Calculated properties

the reaction MoCpN(CO)* → MoN(CO)* + (Cp)* on Mo(110) / r2SCAN+rVV10//rev-vdW-DF2 (remark: this method puts whole depositions too far uphill) / reaction energy for separately adsorbed reactants and products: 0.41 eV
ZnEt2 adsorbed on bare β-Mo2N(001), coverage 0.69 per nm², intact / vdW-DF2 (remark: the surface is metastable, as it has a lower form; at best metastable, as a reacted form is lower in r2SCAN+rVV10) / shortest bond from adsorbate Zn to surface Mo: 2.73 Å
gas-phase dissociative electron attachment e⁻ + SeEtCl → SeCl + C2H5⁻ / r2SCAN-D4//ωB97X-D3(BJ) (remark: not checked against measurements) / thermochemical threshold at 0 K: 2.82 eV
BCl3 + AlI3 → BCl2I + AlClI2 TS (ligand exchange, gas phase), singlet path, step 2 of 2 / ωB97X-D3(BJ) / distance between the Al and Cl atoms that become bonded in the reaction: 2.16 Å / Al–Cl Mayer BO (bond made in the reaction): 0.95
the aqueous conversion of [Bi(H2PO4)(H2O)7]²⁺ (square antiprismatic, singlet, ligand bound by 1 phosphoryl O, protonated at phosphoryl O ×2) to [Bi(H2PO4)(H2O)5]²⁺ (pentagonal pyramidal, singlet, ligand bound by 1 phosphoryl O, protonated at phosphoryl O ×2), balanced by liquid water; ligand, in any protonation state: phosphate / PBE0-D3(BJ)/SMD//B3LYP-D4 with no outer waters (remark: not checked against measurements) / standard Gibbs free energy change at 25 °C: 3.7 kJ mol⁻¹
tetragonal Al4Ca (#139), chemical (antisite) disorder, long-range order parameter 0.00, where 1 is ordered and 0 random / LDA on PBEsol geometries (remark: the lattice partly rebuilt itself on relaxing; a cell changed shape, which a film might not allow) / Fermi-level DOS per atom: 0.45 states/(eV atom) / per-atom energy increase over the pristine crystal: 0.099 eV/atom
gaseous c-C5F10⁺, doublet, cation of: decafluorocyclopentane / ωB97X-D3(BJ) / ZPE: 1.640 eV
amorphous oxide with a metal composition of In:Ga:Zn = 5:1:3, Zn atom (with a share of the trapped electrons; neighbours O at 1.98, 2.02 and 2.09 Å; nearest metal In at 2.64 Å; 2.36 Å from the defect) at interstitial H (charge -1; as a hydroxyl; nearest metals Zn at 2.4 Å, Zn at 2.5 Å, In at 2.5 Å, In at 2.9 Å and In at 3.3 Å) / r²SCAN (remark: such values missed their lab check; a learned potential made the glass; it may ionize in a larger cell; metals trap two of the electrons, and in HSE06 such forms are almost never as stable as charge +1; includes a lasting rearrangement of the glass) / QCC C_Q for Zn-67: -18.1 MHz / EFG asymmetry parameter η: 0.27
single oxygen vacancy flanked by 2 N that substitute for 2 O, near the interface of amorphous Al2O3 on amorphous InGaZnO4, 2.4 Å into the amorphous InGaZnO4 from interface 1 / TASK (remark: one site in one model; shallow levels aren't counted; a nearby site is lower; a lower state of another sort isn't counted; the defect moves or rebonds away from this site; includes a wider rearrangement of the stack) / q(EF = E_VBM), a-InGaZnO4: 4 e / charge state of lowest formation energy at the conduction band minimum of amorphous InGaZnO4: 0.00 e
Y- and Ta-codoped o-ZrO2 (Pca2₁), Y at 6.25% and Ta at 6.25% of the cation sublattice, stress-free, one quasi-random Zr28Y2Ta2O64 cell / LDA (remark: not checked against measurements) / arithmetic mean of the Voigt and Reuss bulk moduli: 221 GPa / arithmetic mean of the Voigt and Reuss shear moduli: 108 GPa
NF3 adsorbed on the α-cristobalite SiO2 (101) surface with 2.4 OSiMe3 nm⁻² and 2.4 OH nm⁻², coverage 0.61 per nm², intact / ωB97M-V//r2SCAN+rVV10 (remark: not checked against measurements; one of several forms of this termination; at best metastable, as a reacted form is lower in r2SCAN+rVV10) / ΔE_ads (negative means binding): -0.28 eV
pseudomorphic Ni on V(100) / r2SCAN+rVV10 (remark: this method missed its lab check on wetting; the slab's magnetism may be an artefact) / layer 1 addition energy per atom, relative to the equilibrium bulk metal (negative: wets): -0.36 eV / formation energy per atom of monolayer 2 relative to the unstrained bulk metal: 0.12 eV / formation energy per atom of monolayer 3 relative to the unstrained bulk metal: 0.12 eV / difference in surface energy between the 1 ML-covered and clean substrate, film atoms referenced to the bulk metal: -0.65 J/m² / first-layer binding energy per atom with respect to isolated gas-phase atoms (positive if bound): 5.21 eV / ΔE_bury per atom (first ML beneath one substrate layer): 0.13 eV
wurtzite Al0.75Sc0.25N with Gd on 2.08% of the cation sites, stress-free, one quasi-random Al35Sc12GdN48 cell, uniform polarization reversal through the layered hexagonal structure / LDA / Ps along c (ΔP/2): 115.9 μC cm⁻²
B–O bond cleavage in the borosilicate glass cluster model [B(OH)3-OSiH3]⁻ by HF2⁻ in aqueous solution, 3 further explicit waters, etchant at 1 mol/L, dissociative path / LC-ωPBE-D3(BJ)/SMD//B3LYP-D4 (remark: this method missed its lab check; continuum solvation is poor at so high a charge) / activation free energy at 25 °C (largest rise from the reactants or any earlier minimum): 47.4 kJ mol⁻¹ / log10 of the Eyring rate constant per bond (s⁻¹) at 25 °C and 1 M etchant: 4.5
single gas-phase pair of neutral Ca and Ba atoms, lowest electronic state found, spin-unrestricted / scalar-relativistic r2SCAN (remark: spin-contaminated, so the true ground state's may differ) / net number of unpaired electrons at 0.3 Å: 0.00 / net number of unpaired electrons at 0.35 Å: 2 / net number of unpaired electrons at 0.45 Å: 0.00 / net number of unpaired electrons at 0.5 Å: 0.00 / net number of unpaired electrons at 1.5 Å: 2 / net number of unpaired electrons at 2.6 Å: 2
elementary step CH2NC* + * → CH2* + CN* on Si-terminated NiSi2(111) / harmonic transition-state theory on RPBE//rev-vdW-DF2 / log10 of the forward rate constant in s⁻¹ at 200 °C: 4.6 / log10 of the forward rate constant in s⁻¹ at 300 °C: 6.3 / log10 of the forward rate constant in s⁻¹ at 400 °C: 7.5 / 300 °C reverse rate constant per site at unit coverages, log10(k/s⁻¹): 2.5